Computed values

- gadolinium- and fluorine-doped Hf0.5Zr0.5O2 in the nonpolar Pbcn o-phase (6.25% of cation sites and 3.12% of anion sites, respectively), stress-free, one quasi-random Hf15Zr15Gd2O62F2 cell: r²SCAN (remark: not checked against measurements) energy relative to the polar Pca21 phase 54.8 meV per formula unit
- antipolar orthorhombic (Pbca) HfO2 with Mg on 9.38% of the cation sites and compensating vacancies on 4.69% of the O sites, stress-free, one quasi-random Hf29Mg3O61 cell: PBEsol (remark: not checked against measurements) energy relative to the polar Pca21 phase -14.2 meV per formula unit
- antipolar Pbca polymorph of Hf0.5Zr0.5O2 containing 6.25% niobium in its cation sublattice and 3.12% nitrogen in its anion sublattice, stress-free, one quasi-random Hf15Zr15Nb2O62N2 cell: r2SCAN+rVV10 (remark: not checked against measurements) energy relative to the polar Pca21 phase -14.8 meV per formula unit
- Hf0.5Zr0.5O2 in the tetragonal P42/nmc phase with 3.12% yttrium and 3.12% tantalum substitution on the cation sublattice, stress-free, one quasi-random Hf15Zr15YTaO64 cell: r2SCAN+rVV10 (remark: this method missed its lab check) energy relative to the polar Pca21 phase 48.4 meV per formula unit
- monoclinic (P21/c) HfO2 with La on 12.5% of the cation sites, Ce on 6.25% of the cation sites and compensating vacancies on 3.12% of the O sites, stress-free, one quasi-random Hf26La4Ce2O62 cell: LDA (remark: not checked against measurements; the polar phase is strongly distorted) energy relative to the polar Pca21 phase 42.9 meV per formula unit
- lanthanum- and fluorine-doped HfO2 in the nonpolar Pbcn o-phase (12.5% of cation sites and 6.25% of anion sites, respectively), stress-free, one quasi-random Hf28La4O60F4 cell: r2SCAN+rVV10 (remark: not checked against measurements) energy relative to the polar Pca21 phase 39.1 meV per formula unit
- monoclinic (P21/c) ZrO2 with Nb on 12.5% of the cation sites and compensating vacancies on 3.12% of the cation sites, stress-free, one quasi-random Zr27Nb4O64 cell: HSE06 on r2SCAN+rVV10 geometries (remark: not checked against measurements) energy relative to the polar Pca21 phase -69.4 meV per formula unit
- oxygen-deficient antipolar Pbca Hf0.5Zr0.5O2 with cation fractions of 3.12% Gd and 3.12% Ga compensated by vacancies at 1.56% of the oxygen positions, stress-free, one quasi-random Hf15Zr15GdGaO63 cell: r²SCAN (remark: not checked against measurements) energy relative to the polar Pca21 phase -11.2 meV per formula unit
- tetragonal (P42/nmc) HfO2 with In on 12.5% of the cation sites and compensating vacancies on 3.12% of the O sites, stress-free, one quasi-random Hf28In4O62 cell: PBEsol (remark: the same calculation in r2SCAN+rVV10 missed its lab check; the tetragonal cell is distorted, and is tetragonal only on average) energy relative to the polar Pca21 phase 9.5 meV per formula unit
- monoclinic P21/c ZrO2 with 9.38% cation-site Mn doping and 4.69% of O sites vacant for charge compensation, stress-free, one quasi-random Zr29Mn3O61 cell: LDA (remark: not checked against measurements; a more distorted form of the stress-free polar phase is lower) energy relative to the polar Pca21 phase -26.1 meV per formula unit
- monoclinic (P21/c) HfO2:Ce, 12.5% cation substitution, dopants in successive adjacent cation planes perpendicular to the polar phase's c direction, stress-free, Hf28Ce4O64 cell: LDA (remark: not checked against measurements) energy relative to the polar Pca21 phase -16.6 meV per formula unit
- monoclinic P21/c HfO2 with 6.25% cation-site Nd doping and 1.56% of O sites vacant for charge compensation, stress-free, one quasi-random Hf30Nd2O63 cell: r2SCAN+rVV10 (remark: not checked against measurements) energy relative to the polar Pca21 phase -21.0 meV per formula unit